Compound; Symmetry; Case; Method; Remark; Result
bare TiN(100) surface; -; "surface Ti atom (bonded to 5 N, and to O of the adsorbate; 0.1 Å below the adsorbate-free surface's top heavy atom; one of 2 alike) beside intact adsorbed acetylacetone (enol), surface coverage 0.86 nm⁻²"; RPBE ΔSCF on r²SCAN+rVV10 geometries; "its lab check passed, but had no case like this; its calibration, in a metal, may not carry over"; core-level Ti 2p3/2 binding energy (from the Fermi level, calibrated to one measured line) 455.00 eV
tantalum hemicarbide; P3̄m1, #164; solute Co atoms, chemical-potential range limited by precipitation of the pure elements or by vacancies forming spontaneously, without other compounds as competing phases; optB86b-vdW on r²SCAN geometries; the same calculation in r2SCAN missed its lab check; "equilibrium activation energy of diffusion by Ta vacancies, from its most stable site (Ta-rich) 7.69 eV; equilibrium activation energy of diffusion by Ta vacancies, from its most stable site (C-rich) 6.70 eV"
baddeleyite-type hafnia; -; complex of the O self-interstitial and a substitutional Si impurity at the Hf site, q = -2, 3-fold coordinated O site, host O–Hf bond lengths 2.04–2.14 Å; r2SCAN; -; "Bader charge of O (one atom 0.5 Å from the defect's centre) -1.32 e; Bader charge of Hf (one atom 1.7 Å from the defect's centre) 2.63 e; Bader charge of O (one atom 2.2 Å from the defect's centre) -1.45 e; Bader charge of O (mean over 2 atoms 2.3 Å from the defect's centre) -1.33 e; Bader charge of Hf (mean over 3 atoms 2.4 Å from the defect's centre) 2.65 e; Bader charge of O (one atom 2.5 Å from the defect's centre) -1.28 e"
interstitial H in amorphous InGaZnO4 of low density (4.75 g/cm³); -; mean over samples; DD-PBE0; "a learned potential made the glass; the activation energy is too high, to judge by measurements"; long-range migration barrier from the deepest site (charge +1) 1.65 eV
H at an interstitial site in amorphous In-Ga-Zn oxide (In:Ga:Zn = 10:1:1 at. ratio); -; charge state -1, H bonded to two In atoms (1.76 and 2.18 Å), closest O 2.82 Å away from H; r2SCAN; "a learned potential made the glass; this method's wavenumbers just missed their lab check"; "highest harmonic wavenumber of H 1618 cm-1; Bader charge of H -0.39 e"
gas-phase reaction Pb(OH)4 → Pb(OH)3 + OH; -; -; a collision-limit estimate on ωB97M(2)//PBE0-D3(BJ); not checked against measurements; "log10 of an upper bound on the high-pressure rate constant in s⁻¹ (200 °C) -10.3; log10 of an upper bound on the high-pressure rate constant in s⁻¹ (300 °C) -5.4; log10 of an upper bound on the high-pressure rate constant in s⁻¹ (400 °C) -1.9"
the reaction Ru(dmbd)(CO)* → Ru(CO)* + dmbd* on Ru(0001); -; dmbd: 2,3-dimethylbutadiene; r²SCAN+rVV10//rev-vdW-DF2; this method puts whole depositions too far uphill; reaction energy (each species adsorbed separately) 0.01 eV
alpha-quartz silica; P3₂21, #154; complex of a H interstitial and a substitutional Sn impurity at the Si site, q = -1; r2SCAN; -; "Bader charge of Si (one atom 3.4 Å from the defect's centre) 3.21 e; Bader charge of O (one atom 3.7 Å from the defect's centre) -1.61 e; Bader charge of O (one atom 3.8 Å from the defect's centre) -1.62 e; Bader charge of O (mean over 2 atoms 4.1 Å from the defect's centre) -1.64 e; Bader charge of O (one atom 4.2 Å from the defect's centre) -1.62 e; Bader charge of O (one atom 4.4 Å from the defect's centre) -1.63 e"
ZB indium phosphide; -; substitutional Nb impurity at the In site, BTE-RTA, T = 300 K, q = +2, n_def = 1e20 cm⁻³, carrier-phonon scattering not included; r²SCAN + T-matrix and Boltzmann transport; "this method missed its lab check on dopants that give free carriers; the defect's scattering is probably a little low"; "phonon frequency (below which 50% of the heat is carried) 1.1 THz; phonon mean free path (below which 50% of the heat is carried) 410 nm"
α-gallium(III) oxide; R3̄c, #167; P interstitial; r²SCAN with HSE06 band edges; "a lower state may be missing; an unsure finite-size correction"; "zero phonon line (hole capture at charge +4) 2.36 eV; relaxation energy (hole capture at charge +4) 2.01 eV"
non-crystalline HfAl₂O₅; -; one He atom, diffusion bottleneck of a single cell, in an Al4Hf2O6 ring, centered 1.83 Å from the closest atom of the guest-free glass, closest contact d(He–O) = 2.07 Å; rev-vdW-DF2 on r²SCAN+rVV10 geometries; "not checked against measurements; a learned potential made the glass"; "barrier to permeation (highest point of the easiest path through the glass, relative to the free gas) 1.35 eV; barrier to diffusion (highest point of the easiest path through the glass, relative to the lowest site) 1.16 eV"
antiparallel bilayer of MgCl2 on H-MoTe2 sliding from AbA BaC to AbA CbA stacking; -; stacking notation starts at the bottom, capitals mark anions, common in-plane lattice imposed on the layers; rev-vdW-DF2; "not checked against measurements; sensitive to the choice of valence shells"; "interlayer binding energy (in AbA BaC stacking) 15.07 meV/Å²; sliding barrier (out of AbA BaC stacking) 12.61 meV per unit cell; sliding barrier per area (out of AbA BaC stacking) 1.150 meV/Å²; sliding barrier (out of AbA CbA stacking) 6.23 meV per unit cell; peak interlayer shear stress (out of AbA BaC stacking) 253 MPa"
Ge(100)-2×1 with the dangling bond of every dimer atom saturated by one H; -; etch step (*Ge)2(*GeH)GeH + HF(g) + HF(g) → (*Ge)2(*GeH)GeF + HF(g) + H2(g) (HF replacing H, with a second HF as the proton's relay), 1.28 nm² slab model; transition-state theory on HSE06-D3(BJ)//r²SCAN+rVV10; r2SCAN+rVV10 missed its lab check on barriers; "log10 of the rate constant of crossing the barrier in s⁻¹ (from the adsorbed state, 25 °C) -7.5; log10 of the rate constant of crossing the barrier in s⁻¹ (from the adsorbed state, 250 °C) 1.1; log10 of the rate constant of crossing the barrier in s⁻¹ (from the adsorbed state, 600 °C) 5.6"
amorphous In-Ga-Zn oxide (In:Ga:Zn = 5:1:6); -; "O atom (bonded to 1 In and 3 Zn; 3.80 Å from the defect) at an O vacancy (charge 0; the missing O was bonded to 1 In, 1 Ga and 2 Zn; nearest metals Ga at 1.5 Å, In at 2.0 Å, Zn at 2.1 Å, Zn at 2.8 Å and Zn at 2.9 Å)"; r2SCAN; "not checked against measurements; a learned potential made the glass; with the core hole its sign may differ"; "initial-state O 1s binding-energy shift (relative to its element's mean in the defect-free film) 0.21 eV; initial-state O 1s binding-energy shift (relative to the same atom without the defect) -0.22 eV"
wurtzite GaN; P63mc; Cu on Ga's site; r2SCAN; -; "distance from the Cu atom to its nearest neighbour, N (charge -2) 2.02 Å; displacement of the Cu atom from the lattice site (charge -2) 0.08 Å"
amorphous In₂O₃ (a-In₂O₃); -; "O atom (bonded to 4 In; 2.88 Å from the defect) at an O vacancy holding one H (charge +1; as H on metal; the missing O was bonded to 3 In; nearest metals In at 2.3 Å, In at 2.7 Å, In at 2.8 Å, In at 2.8 Å and In at 3.6 Å)"; r2SCAN; "not checked against measurements; a learned potential made the glass; without the cell's charged background, about 0.2 eV higher per unit of positive charge; with the core hole its sign may differ"; "initial-state O 1s binding-energy shift (relative to its element's mean in the defect-free film) -0.02 eV; initial-state O 1s binding-energy shift (relative to the same atom without the defect) 0.17 eV"
hydroxyl-terminated α-Al₂O₃(0001), 15.3 bridging OH per nm²; -; "reaction O-SiMe2(NMe2)* + H2O → O-SiMe2(OH)* + HNMe2 (co-reactant's ligand exchange; following O-H* + SiMe2(NMe2)2 → O-SiMe2(NMe2)* + HNMe2; the grafted Si is bonded to one O of the surface), lateral cell area of 1.37 nm²"; transition-state theory on rev-vdW-DF2//r²SCAN+rVV10; r2SCAN+rVV10 missed its lab check on barriers; "log10 of the rate of crossing the barrier in s⁻¹ (from the gas at 1 Torr, per free site, 100 °C) -12.7; log10 of the rate of crossing the barrier in s⁻¹ (from the gas at 1 Torr, per free site, 200 °C) -9.7; log10 of the rate of crossing the barrier in s⁻¹ (from the gas at 1 Torr, per free site, 300 °C) -7.8; log10 of the rate of crossing the barrier in s⁻¹ (from the gas at 1 Torr, per free site, 400 °C) -6.4; log10 of the rate constant of crossing the barrier in s⁻¹ (from the adsorbed state, 100 °C) -10.1; log10 of the rate constant of crossing the barrier in s⁻¹ (from the adsorbed state, 200 °C) -5.5"
amorphous indium gallium zinc oxide with an atomic ratio of In:Ga:Zn = 1:1:4; -; "Zn atom (bonded to 4 O; 3.13 Å from the defect) at interstitial H (charge +1; as a hydroxyl; nearest metals Zn at 2.4 Å, Ga at 2.5 Å, Zn at 2.7 Å, Zn at 2.7 Å and Zn at 2.7 Å)"; r2SCAN; "such values missed their lab check; a learned potential made the glass; includes a lasting rearrangement of the glass"; "quadrupole coupling C_Q of ⁶⁷Zn 32.6 MHz; field-gradient asymmetry η 0.27"
wurtzite CoO(0001) with 5.7 bridging OH per nm² (a model of cobalt's native oxide) versus amorphous SiO2 with 4.1 OH per nm²; -; initial uptake of MoCl5 with no inhibitor, p_precursor = 10 Pa; transition-state theory on r²SCAN+rVV10 (no better than guessing on published processes); "this method missed its lab check on sticking probabilities; first steps on ideal surfaces, not a film's selectivity; one patch of a glass that a learned potential made; the slab has a lower form; this approach missed its lab check on selectivity; uptake on SiO2 may be too low; uptake on oxidised Co may be too high"; "log10 of the uptake rate on oxidised Co over that on SiO2 (250 °C) 1.0; log10 of the uptake rate on oxidised Co over that on SiO2 (400 °C) 1.8; log10 of the uptake rate on oxidised Co over that on SiO2 (550 °C) 2.2"
CH₃NCH adsorbate on Ru/Si-terminated RuSi(110) in the CsCl structure; -; -; rev-vdW-DF2; -; "shortest bond from adsorbate C to surface Ru 2.06 Å; shortest bond from adsorbate N to surface Ru 2.13 Å; longest C-H bond length within the adsorbate 1.11 Å; longest C-N bond length within the adsorbate 1.46 Å"
gaseous Cr(PF3)2⁻; -; sextet, anion of: bis(trifluorophosphine)chromium; ωB97X-D3(BJ); -; "Hirshfeld charge on the Cr atom -0.32 e; Hirshfeld charge on each trifluorophosphine ligand -0.34 e; Hirshfeld spin population on the Cr atom 4.86; Hirshfeld spin population on each trifluorophosphine ligand 0.07"
Rh(cyclo[CH2CH2CHCHCH2CHCHCH]) adsorbed on Rh(111); -; -; optB88-vdW//rev-vdW-DF2; the same calculation in rev-vdW-DF2 missed its lab check; formation energy (against Rh(s), CH4(g) and H2(g)) 7.26 eV
zincblende zinc telluride; -; substitutional Sb impurity at the Te site, Δμi = 0 for all elements, relative to the elemental phases; HSE06; "not converged with the cell's size; not checked against measurements"; formation energy with Fermi level at valence band top (charge 0) 1.90 eV
NH3 adsorbed on bare InAs(110); -; coverage 0.64 per nm², intact; ωB97M-V//r²SCAN+rVV10; the same calculation in r2SCAN+rVV10 missed its lab check; adsorption energy (negative if bound) -1.17 eV